r2SCAN meta-GGA predicts that Zr₆RuPt₂Si₆ (Immm, No. 71) has a mean distance from Pt to its 4 nearest neighbours of 2.420 Å.